amorphous Si3N4 with 4.3 NH2 and 4.3 NH per nm², carrying the product of N-H* + CoCp2 → N-Co(C5H5)* + CpH, reaction Co(C5H5)* + H2 → CoH(C5H5)* + H* (with that H on an atom that held the fragment), slab cell with a surface area of 1.16 nm²; r2SCAN+rVV10 (remark: one patch of a glass that a learned potential made; the precursor's own reaction is doubtful; the reference surface relaxed to a lower form; the slab has a lower form); partial charge of the reacting N atom at the transition state from Bader analysis: -1.67 e; partial charge of the reacting Co atom at the transition state from Bader analysis: 0.81 e
bare TiN(100) surface, reaction [C4H4N]* + Mo(CO)6 → [C4H4N]Mo(CO)5* + CO at a full inhibitor layer of pyrrole (bound by pyrrole → C4H4N* + ½ H2; 3.9 per nm²), slab cell with a surface area of 1.78 nm²; r2SCAN+rVV10 (remark: an unconfirmed saddle); partial charge of the reacting N atom at the transition state from Bader analysis: -1.27 e; partial charge of the reacting Mo atom at the transition state from Bader analysis: 1.47 e; partial charge of the reacting C atom at the transition state from Bader analysis: 1.14 e
hydroxylated (-111) surface of monoclinic HfO2 with terminal and bridging OH coverages of 2.3 and 2.3 nm⁻², respectively, reaction [C6H6N]* + HfCl4 → Cl* + [C6H6N]HfCl3 at a full inhibitor layer of aniline (bound by aniline + OH* → C6H6N* + H2O; 4.6 per nm²), slab cell with a surface area of 1.31 nm²; r2SCAN+rVV10 (remark: an unconfirmed saddle); partial charge of the reacting N atom at the transition state from Bader analysis: -1.26 e; partial charge of the reacting Cl atom at the transition state from Bader analysis: -0.72 e
W(110) (clean surface), reaction [C6H5N]H* + AlEt3 → [C6H5N]AlEt2* + C2H6 (AlEt3 = triethylaluminium) at a full inhibitor layer of aniline (bound by aniline → C6H6N* + ½ H2; 2.7 per nm²), slab cell with a surface area of 1.48 nm²; r2SCAN+rVV10; partial charge of the reacting N atom at the transition state from Bader analysis: -1.47 e; partial charge of the reacting H atom at the transition state from Bader analysis: 0.30 e; partial charge of the reacting Al atom at the transition state from Bader analysis: 2.39 e; partial charge of the reacting C atom at the transition state from Bader analysis: -0.50 e